Co-Ga compound CoGa₃ (space group Pnma) / r2SCAN meta-GGA / interband part of Im ε(ω) at a photon energy of 3 eV 24 / interband part of Im ε(ω) at a photon energy of 5 eV 12